DFT results

compound	space group	case	theory	result
cubic cadmium(II) oxide (CdO)	F-43m	-	PBEsol	direction-averaged lattice contribution to the thermal conductivity at 300 K 15.60 W/mK; Tr(κL)/3 at 300 K with zero isotopic mass variance 16.20 W/mK
rhombohedral ordered Ga0.4Al0.6N	R3m	(0001) biaxial strain, ε = -3.6%	PET-OMAD-S (machine-learned potential)	direction-averaged lattice contribution to the thermal conductivity at 300 K 141.3 W/mK; phonon thermal conductivity κph in the plane normal to c at 300 K 169.9 W/mK; Tr(κL)/3 at 300 K with zero isotopic mass variance 152.4 W/mK